DFT results

At the rev-vdW-DF2 level, an arsenic-for-germanium substitution (site 2 of 4) in Sc2Nb3Ge3 [#38] (1 in 12) (remark: doubtful: it includes the strain energy of another functional's geometry) shows a substitution energy E_sub of -0.38 eV.

According to HSE06, Sc4Cu3AgO8 [#166] has a volume of 13.1 Å3/atom.